We ran SevenNet-l3i5 (machine-learned potential) on K6O2S (P-31m) and found that its enthalpy of formation is -1.04 eV/atom.
We ran SCAN on N4Ta3W (P-6m2) (remark: doubtful: it includes the strain energy of another functional's geometry) and found that its enthalpy of formation is -0.98 eV/atom.
We ran GGA-PBEsol on sodium antimonite (C2/c) and found that its enthalpy of formation is -1.52 eV/atom.
When Ge2IrLaPt (I-4m2) is calculated with SevenNet-0 (machine-learned potential), the enthalpy of formation is -0.84 eV/atom.